DFT results

TASK predicts that monoclinic Mo₂WSe₄Te₂ (No. 8) (remark: doubtful) has an effective mass of electrons of 0.77 m_e. DFT (PBEsol) gives hexagonal Fr₃OI (No. 194) an effective mass of electrons of 0.24 m_e. DFT-LDA predicts that an isolated sheet of orthorhombic BSe (boron monoselenide) (No. 42) (2 ML) (remark: doubtful) has an effective mass of electrons of 0.32 m_e. DFT (PBEsol) gives monoclinic Nb₂SnBaO₈ (No. 12) (remark: doubtful) an effective mass of electrons of 2.07 m_e. DFT-LDA predicts that monoclinic Cd₂MgCl₆ (No. 12) has an effective mass of electrons of 0.39 m_e. r2SCAN+D3(BJ) gives BiSbSSe2 (Pm) an effective mass of electrons of 0.20 m_e. DFT (PBEsol) predicts that trigonal Bi₂AcLi₂Rb (No. 164) has an effective mass of electrons of 0.51 m_e. MS1 predicts that tetragonal AgYS₂ (No. 113) has an effective mass of electrons of 0.44 m_e.